PtRu3GeSi3(110) in P4mm (8.5 Å thick) was studied in HSE06, where its calculated electronic band gap equals 0.00 eV.

Within LAK, IrB3 in P-6m2 is found to have a density of electronic states g(E) within roughly 0.4 eV on either side of the Fermi level of 0.400 states/eV per atom.

CaAgAuGeS2Se2 in C2 was studied in r²SCAN, where its me* equals 0.32 m0.

Within HISS+SOC, Cu2BeI4(101) in I-42m (21.0 Å thick) is found to have a calculated electronic band gap of 4.08 eV.